Compound; Space group; Case; Theory; Remark; Result
monoclinic HfO2; -; silver-for-hafnium substitution, charge -1, atom: Ag with 4 O at 1.96 to 2.04 Å, part of the defect; r²SCAN ΔSCF; "such values missed their lab check, which had only other elements; less sure, as charge may have moved towards the hole"; "Ag 3d binding energy minus that of silver substituting for hafnium in charge state -3 4.14 eV; final-state screening term in ΔEB(Ag 3d) relative to Ag_Hf(q = -3) -2.04 eV"
β-Si3N4; P63/m; interstitial Ag, charge -1, atom: Ag with 5 Si at 2.51 to 3.08 Å and 9 N at 2.52 to 2.97 Å, part of the defect; HSE06 ΔSCF on r²SCAN geometries; such values missed their lab check, which had only other elements; Ag 3d binding energy minus that of silver substituting for silicon in charge state -3 2.42 eV
wurtzite ZnO; P63mc; Ag on Zn's site next to interstitial H, charge 0, atom: Ag with 1 H at 1.96 Å, 3 O at 2.18 to 2.20 Å and 2 Zn at 2.82 Å, part of the defect; PBEsol ΔSCF on r²SCAN geometries; such values missed their lab check, which had only other elements; Ag 3d binding energy minus that of silver substituting for zinc in charge state -1 1.45 eV